Simulation summary

tetragonal YAu8Al4 in I4/mmm, (310) face by r2SCAN -> work function 4.5 eV